First-principles data

compound, space group, case, theory, remark, result
amorphous SiO2 with 4.1 OH per nm², -, "reaction Ru(tmm)(CO)3 → Ru(tmm)(CO)2* + CO (Ru(tmm)(CO)3 = tricarbonyl(trimethylenemethane)ruthenium) at a full inhibitor layer of pivalic acid (bound by tBuCOOH + OH* → C5H9O2* + H2O; 2.8 per nm²), 1.45 nm² cell", r²SCAN+rVV10, one patch of a glass that a learned potential made; the slab has a lower form, reacting Ru-O distance at the transition state 2.88 Å; reacting Ru-C distance at the transition state 3.04 Å
two H trapped at one O vacancy in amorphous In–Zn–O with an In:Zn cation ratio of 1:5, -, -, HSE06, a learned potential made the glass; not checked against measurements; in r2SCAN it would probably ionise first at some sites, "std. dev. of the lowest single-hop energy barrier over sites, H migration among metal sites, charge state 0 0.22 eV"
reaction Rh(Me-amd)(CO)2(g) + 3 SiH2Cl2(g) → RhSi(s) + 2 SiHCl3(g) + CH3NCCH2(g) + HCN(g) + 2 CO(g) + 7/2 H2(g), -, "Me-amd: N,N'-dimethylacetamidinate", CCSD(T) with measured sublimation enthalpies and rev-vdW-DF2's formation energy of the solid, -, enthalpy of reaction at 298 K 1.38 eV
bare (110)-oriented molybdenum surface, -, "N atom (in C6H18HfN3; bonded to 2 C and Hf, and to Mo of the surface; one of 2 alike) of the adsorbed product of the step Hf(NMe2)4 → Hf(NMe2)3* + NMe2*, adsorbate coverage of 0.89 per nm²", RPBE ΔSCF on r²SCAN+rVV10 geometries, "its lab check passed, but had no case like this; the product may have lower forms", "N 1s BE (vs. EF, one-point calibration to experiment) 398.70 eV"
4-atom molybdenum nucleus on the surface of monolayer MoTe2, -, "most stable cluster geometry obtained, surface reaction not included", HSE06+D3(BJ)//r²SCAN+rVV10, the same calculation in r2SCAN+rVV10 missed its lab check; rests on an intact structure that is metastable against reacting with the surface; the program warned about an electronic state, energy cost of dividing into two surface-bound clusters with 2 and 2 atoms 2.63 eV
"AlMe3 adsorbed on hydroxylated monoclinic HfO2(001), with 7.6 bridging OH per nm²", -, "undissociated, 0.95 molecules/nm²", RPBE-D3//r²SCAN+rVV10, "not checked against measurements; counts from the monomer, though the vapour can be largely dimers", ΔE_ads (negative means binding) -1.35 eV
aqueous cleavage of the Si-O bond of SiF3-OH by OH⁻, -, "with 3 extra explicit water molecules and 1 M etchant, via an associative route", LC-ωPBE-D3(BJ)/SMD//B3LYP-D4, this method missed its lab check, "ΔG(separated reactants → reactant complex) at 25 °C -42.5 kJ/mol; ΔG_TS1 vs. isolated reactants (Si–O bond making plus 2 H transfers, T = 25 °C) -0.1 kJ/mol; Gibbs energy change from the separated reactants to the first intermediate (adduct) at 25 °C -73.5 kJ/mol; Gibbs energy at 25 °C of the second transition state, where the silicon–oxygen bond forms, referenced to infinitely separated reactants -34.7 kJ/mol; Gibbs energy ΔG of the 2nd intermediate (addition complex) relative to the infinitely separated reactants at 25 °C -39.5 kJ/mol; relative free energy of TS3 (2 H transfers, 25 °C, isolated reactants = 0) -12.5 kJ/mol"
(3-aminopropyl)triethoxysilane adsorbed on bare W(110), -, "coverage 0.67 per nm², intact", r²SCAN+rVV10, this method missed its lab check, ΔE_ads (negative means binding) -2.93 eV
(110) MgO/BeO superlattice in the rock-salt structure, -, "m = 2 and n = 2 cation layers, stress σ = 0, P1", r²SCAN+rVV10, not checked against measurements; the rock-salt cell is probably only metastable, average Mg–ligand bond length 2.079 Å; minimum Mg bond distance d_min 1.984 Å; ECoN(Mg) 5.7; maximum displacement of magnesium atoms from their ideal sites 0.21 Å; average Be–ligand bond length 1.565 Å; minimum Be bond distance d_min 1.535 Å
Σ31 (651)[-111] symmetric tilt grain boundary in fcc Rh, -, -, LAK + Landauer transport, the same calculation in r2SCAN missed its lab check, "specific resistance 0.321 fΩ m²; ⟨R⟩, average electron reflection probability 42.9 %; specific Landauer conductance (per unit area) 1.336 ×10¹⁵ S/m²"
gas-phase reaction SiCl3(Me-amd) → SiCl2(Me-amd) + Cl, -, "Me-amd: N,N'-dimethylacetamidinato", CCSD(T)//PBE0-D3(BJ), -, bond strength as the dissociation enthalpy at T = 298 K 448.0 kJ/mol
amorphous indium gallium zinc oxide with an atomic ratio of In:Ga:Zn = 1:1:4, -, "O atom (bonded to 4 Zn; 3.29 Å from the defect) at interstitial H (charge -1; as H on metal; nearest metals Zn at 1.7 Å, In at 1.9 Å, Zn at 2.5 Å, In at 2.9 Å and Zn at 3.2 Å)", r²SCAN, such values missed their lab check; a learned potential made the glass; usually not the lowest form at this charge, nuclear quadrupole coupling constant C_Q of ¹⁷O -1.15 MHz; quadrupolar asymmetry parameter ηQ 0.86
bare Ru(0001), -, "reaction RuO4 → RuO3* + O* at a full inhibitor layer of 3-hexyne (bound by hexyne → C6H9* + ½ H2; 3.2 per nm²), less one molecule per cell,, 1.57 nm² cell", rev-vdW-DF2//r²SCAN+rVV10, "not checked against measurements; from a constrained structure, not a true saddle", "ΔETS (vs. separated reactants) -2.93 eV; ΔE‡ (from the adsorbed state) 0.33 eV; change in transition-state energy due to the inhibitor (inhibited − uninhibited, most favorable site on each) 1.61 eV"
copper substituted for nickel at the (110) twin boundary in MnP-structured NiSi, -, A = 0.68 nm² per solute, RPBE, not checked against measurements; the fracture surfaces are metastable, "free-surface minus interface segregation energy per solute atom (Rice-Wang, negative = embrittling), with the most stable site on either fracture surface -0.45 eV"
adlayer of WCp on Si-terminated tetragonal WSi2(112), -, slab cell with a surface area of 1.24 nm², rev-vdW-DF2, "at best metastable in rev-vdW-DF2; a forced packing, past saturation", "Φ at 4.8 adsorbates per nm² 3.66 eV; mean Bader partial charge summed over each adsorbate, at 4.8 adsorbates per square nanometer 0.02 e"
organosilicate glass (SiCOH) with one methyl group to each Si (modelled as Si22C22O33H66), -, "one HCl molecule, at one cell's bottleneck, centred 1.44 Å from the nearest atom of the undisturbed glass, closest contact H to O 1.96 Å", r²SCAN+rVV10, "the glass is a bond-switching model; a lower path may be missing; the top is approximate, as no saddle converged", "hop length 3.8 Å; Δr_max of the glass atoms (initial to final state of the jump) 2.5 Å; hopping barrier for that one jump from its shallower minimum, using coarser settings 0.13 eV; energy barrier for that single jump from its lower-energy side at coarser settings 0.37 eV"
LaOs2B2, Fddd, "r2SCAN structure, axes a < b < c", r²SCAN, -, Sharvin conductance per unit area through the (111) plane 0.282 ×10¹⁵ S/m²
AlN, No. 186, "antimony on the aluminum site at the (10-10) inversion domain boundary (IDB*), net charge 0 e", PBEsol on r²SCAN geometries, not checked against measurements, segregation energy at the site closest to the fault plane (negative = bound) -0.116 eV
O-vacancy center near the interface of a nitrided SiO2 gate dielectric on polar-oriented 4H-SiC, -, "in a-SiO2 at a distance of 5.5 Å from interface 1, where the 4H-SiC (0001) Si face meets nitrided SiO2, position coordinated to 2 Si", HSE06, one site in one model, "M_tot (spin) for charge state +1 1 Bohr magnetons; shortest distance between Si atoms on opposite sides of the vacancy, charge state +1 4.59 Å; largest atomic Hirshfeld spin population, on Si, charge state +1 0.67 Bohr magnetons"
the gas-phase ligand exchange Ru(CH3)Cp(CO)2 + AlH3 → RuH(CH3)(CO)2 + AlH2Cp, -, -, r²SCAN-D4//ωB97X-D3(BJ), not checked against measurements, "TS enthalpy at 298 K relative to separated reactants (singlet pathway, step 1 of 2) 35.8 kJ/mol"
TaSi2, No. 180, "vacancy-mediated migration of silver, on the Ta sublattice, in a pair with one Ta vacancy", r²SCAN, -, "Q_Bader(Ag), lowest-energy state -0.14 e; local magnetic moment on Ag in the most stable configuration 0.0 Bohr magnetons; ΔV_rel (ground state) -1.0 Å3; shortest Ag-Si distance in the lowest-energy state 2.60 Å; shortest Ag-Ta distance in the lowest-energy state 3.23 Å"
SiO2 on Si(001) under 1.5% biaxial tension, -, "O dangling bond (backed by one Si) (charge -1; 5.5 Å into the amorphous SiO2 from the interface; nearest its centre are O at 0.0 Å, Si at 1.5 Å and O at 2.7 Å) in a stack", PBEsol on HSE06 geometries, atoms' shifts narrowly missed their lab check; one small model of the interface, "initial-state Si 2p BE with the defect minus that without it, for one atom 3.6 Å from the defect center -0.92 eV; initial-state O 1s BE with the defect minus that without it, for one atom 3.8 Å from the defect center -0.80 eV; initial-state Si 2p BE with the defect minus that without it, for one atom 3.9 Å from the defect center -0.83 eV; initial-state O 1s BE with the defect minus that without it, for one atom 3.9 Å from the defect center -0.81 eV; initial-state O 1s BE with the defect minus that without it, for one atom 4.1 Å from the defect center -0.74 eV"
wurtzite GaN, P63mc, "Li on Ga's site next to Sn on Ga's site, charge 0, C1 symmetry", r²SCAN, -, average distance between the defect Li atom and 3 neighboring N atoms 1.979 Å; total spin magnetic moment 1 Bohr magnetons
the reaction Si3H8* → SiH3SiH2SiH2* + H* on Si-terminated ZrSi2(021) (axes c < a < b), -, -, r²SCAN+rVV10//rev-vdW-DF2, not checked against measurements; a pose with a barely broken bond is lower, reaction energy at infinite separation of the adsorbed species -1.62 eV